N12 run on GdCu2Si2 (gadolinium copper silicide) (space group #139) finished: net spin moment = 1.37 μB per atom
r2SCAN+rVV10 run on CsCl-type NiMn, Cu substitutional on Mn, on 1 of 16 sublattice sites finished: electronic density of states near the Fermi level (within about 0.4 eV) = 0.444 states/eV per atom, spin polarisation near the Fermi level = -29.19 %, total magnetic moment per cell = 71.36 Bohr magnetons, highest spin moment of any atom = 3.804 Bohr magnetons
vdW-DF-cx run on Pb4Sn3S7 (lead tin sulfide) (space group #44) finished: calculated energy gap between occupied and unoccupied states = 0.000 eV
BEEF-vdW run on intermetallic MgAgBi, (110)-oriented film, ≈12-Å-thick layer finished: work function φ = 4.25 eV
HSE06 run on Mo3MnAl2C2 (molybdenum manganese aluminum carbide) (space group #156) finished: calculated band gap = 0.00 eV
r2SCAN run on SrGeV2O8 (space group C2/m), (100) surface, 8.4 Å film finished: calculated Eg (direct) = 1.482 eV
r2SCAN run on TiRhSi (titanium rhodium silicide) (space group #62) finished: cell volume per atom = 14.3 A^3/atom
HSE06 run on (100)-oriented BaCoTe2O8 surface (space group #12), d_slab = 8.4 Å finished: electron affinity (EA) = 4.68 eV